Calculated properties

We ran r2SCAN+rVV10 with HSE06 band edges on W on the Pb site (W(Pb)) in galena (lead monosulfide) (remark: a further charge may be stable; this method missed its lab check) and found that its highest stable charge is 4 e and its lowest stable charge is 1 e. When SnS-type Ge2STe monolayer, GeS side up and GeTe side down (polar shift along the rectangular-cell diagonal, fully relaxed) is calculated with r2SCAN (remark: not checked against measurements; the gap closes away from the polar form, so it's sensitive to the k-mesh), the energy relative to the polar form is 97.31 meV per 4-atom cell. We ran CCSD(T) with a fixed core hole on r2SCAN+rVV10 geometries on a C atom (bonded to 2 H, N and C) of gaseous ethyldimethylamine (NEtMe2) (in the isolated-molecule limit) and found that its core-level C 1s binding-energy shift (relative to C bonded to 4 H in gaseous CH4) is 0.38 eV. We ran r2SCAN+rVV10 on the reaction Si-H + NH3 → Si-NH2 + H2 of one molecule with one Si-H bond in Si-rich a-SiN:H with 13 at.% H (Si52N56H16 model) (at one 1.48 Å bond picked as typical, with the attacked Si bonded to H at 1.48, N at 1.75, N at 1.76 and Si at 2.25 Å, and the leaving H to 1 Si, in the product) (remark: the glass is a bond-switching model) and found that its distance from the attacked Si to the molecule's N is 1.73 Å.